Simulation summary

Compound & Symmetry & Case & Functional & Remark & Result & experiment \\
\hline
ZrNi2Si2 & I4/mmm & - & r²SCAN & - & pressure dependence ∂ν_i/∂P of the highest-frequency vibration 5.1 cm-1/GPa; −d ln ω_max/d ln V 1.89; lowest mode Grüneisen constant from 50 cm-1 upwards 1.52; bulk modulus (K) 183 GPa & - \\
ZnPdO3 & R-3 & at T = 600 K & r²SCAN & - & cubic anharmonicity of the forces at classical thermal amplitudes as a percentage of the harmonic term 19; four-phonon scattering as a percentage of all scattering of heat-carrying phonons 20; wave-like tunneling share of κ_L in percent 7 & - \\
UVO5 & Pbcm & - & r2SCAN+U & - & mass-specific isochoric heat capacity at 298 K 0.365 kJ/(kg K) & - \\
AlB2-type YB2 & - & - & r²SCAN & - & a-axis resistivity at 300 K 14 μΩ-cm; resistivity ρ_c at T = 300 K 16 μΩ-cm & resistivity = 39 μΩ cm (AlB2 type, single crystal, in the basal plane), resistivity = 39 μΩ cm (298 K) \\
Y3Si6N11 & P4bm & - & r²SCAN & signs depend on the cell's orientation & piezoelectric tensor component e15 -0.80 C m⁻²; piezoelectric tensor component e31 -0.48 C m⁻²; piezoelectric tensor component e33 -1.48 C m⁻² & - \\
Sr3Zn2P4 & C2/m & holes & HSE06+SOC & - & Seebeck coefficient α for a doping density of 1e+18/cm³ at 900 K 13 μV K⁻¹; Seebeck coefficient α for a doping density of 1e+19/cm³ at 900 K 80 μV K⁻¹; Seebeck coefficient α for a doping density of 1e+20/cm³ at 900 K 168 μV K⁻¹; Seebeck coefficient α for a doping density of 1e+21/cm³ at 900 K 41 μV K⁻¹ & - \\
KSnSb & P6_3mc & at T = 300 K & r2SCAN+rVV10 & - & 50% thermal conductivity accumulation frequency at 100 nm grain size 39 cm⁻¹; 90% thermal conductivity accumulation frequency at 100 nm grain size 66 cm⁻¹ & - \\
Sr3CaIr2O9 & P2_1/c & at T = 300 K & r²SCAN & - & cubic anharmonicity of the forces at classical thermal amplitudes as a percentage of the harmonic term 15; four-phonon scattering as a percentage of all scattering of heat-carrying phonons 8; wave-like tunneling share of κ_L in percent 16 & - \\